We ran WC on Ga7AlAs2Sb6 in Pm (+2.4% biaxial strain in the (001) plane) and found that its computed band gap is 0.0 eV.

In experiments on unstrained CdSiAs2 (chalcopyrite, I-42d), the band gap is 1.55 eV (298 K, direct). We ran HSE06 on chalcopyrite cadmium silicon arsenide in I-42d, no. 122 (+1% uniaxial strain along [001]) and found that its computed band gap is 1.5 eV.

We ran r2SCAN on Nb3WAl2C2 in P3m1 and found that its computed band gap is 0.0 eV.

We ran HSE06+D3(BJ) on SnPt2Se6 in C2/m (+1% uniaxial strain along [010], other dimensions held) (remark: doubtful: a control may not isolate what it is meant to, or may not be quite as described) and found that its computed band gap is 1.0 eV.

We ran RS-DDH on C<sub>4</sub>H<sub>6</sub>I<sub>2</sub>N<sub>2</sub>Zn in Cmcm, no. 63 (at 8 GPa) and found that its computed band gap is 5.0 eV.

When Ag<sub>2</sub>CuSn in P3m1, no. 156 is calculated with LDA, the computed band gap is 0.0 eV.

We ran HSE06 on LaPtSnSi in Cmcm, no. 63 and found that its computed band gap is 0.0 eV.

When TaCu<sub>2</sub>In in P4/mmm, no. 123 is calculated with HSE06, the computed band gap is 0.0 eV.

When Rb<sub>2</sub>CoF<sub>6</sub> in Fm-3m, no. 225 is calculated with r2SCAN (remark: doubtful), the computed band gap is 1.0 eV.

In experiments on unstrained CoFe (phase not stated), the band gap is 0 eV (metallic, no gap). When alpha′-CoFe (+4.5% biaxial strain in the (110) plane, other dimensions held) is calculated with HSE06, the computed band gap is 0.0 eV.

Experiment gives unstrained Bi (R-3m) a smallest direct gap of 0.01 eV (0 K, L-point gap of a semimetal, indirect band overlap). When alpha-bismuth (+1.5% uniaxial strain along [11-20], other dimensions held) is calculated with r2SCAN, the computed band gap is 0.0 eV.

When CaAgBi in P6<sub>3</sub>mc, no. 186 is calculated with LDA, the computed band gap is 0.0 eV.

We ran r2SCAN on Ge<sub>7</sub>S<sub>5</sub>Se<sub>2</sub> in R-3m, no. 166 (at 4 GPa) and found that its computed band gap is 0.0 eV.

When Sr<sub>3</sub>CaO<sub>12</sub> in C2, no. 5 (+5.4% shear strain between [010] and [001]) is calculated with HSE06, the computed band gap is 4.5 eV.

When Zr2VS4Se2 in P3m1 (at 2 GPa) is calculated with HSE06+D3(BJ), the computed band gap is 0.0 eV.

We ran DD-RSH-CAM on Sn3P4 in P-43m (+1.6% biaxial strain in the (111) plane) and found that its computed band gap is 1.3 eV.